Task: estimate the r2SCAN result for Ba3NiO5 (I4/mcm).
Answer: calculated energy band gap 0.00 eV

Task: estimate the PBEsol result for CaReO$_{3}$ (Pnma).
Answer: weak ferromagnetic magnetization μ_0M 13.7 mT

Q: What does rev-vdW-DF2 give for ordered KSn$_{0.5}$Ge$_{0.5}$F$_{3}$ (Pm)?
A: The ΔE$_{f}$ is -2.59 eV/atom.

Q: What does r2SCAN+rVV10 give for Th$_{2}$HfTe$_{7}$ (P2$_{1}$/m)?
A: The calculated minimum direct band gap is 0.84 eV.

Task: estimate the r2SCAN result for TiFe$_{2}$B$_{2}$ (Pmm2) (remark: the magnetic order is undecided).
Answer: largest atom-resolved magnetic moment 2.94 μB, saturation magnetic polarisation J$_{s}$ 1.22 T, absolute value of the spin polarization at E$_{F}$ 31 % and energy by which FM order is favored over the best competing order 0.0 meV per magnetic atom

Q: What does r2SCAN give for SrRu$_{2}$As$_{2}$ (I4/mmm)?
A: The V/N is 19.9 Å^3/atom.

Task: estimate the PBE result for Pb2SnF6 (Imm2).
Answer: ΔE$_{f}$ -2.31 eV/atom

Q: What does r2SCAN give for CeIr$_{2}$B$_{2}$ (I4/mmm)?
A: The ΔE$_{f}$ is -0.75 eV/atom.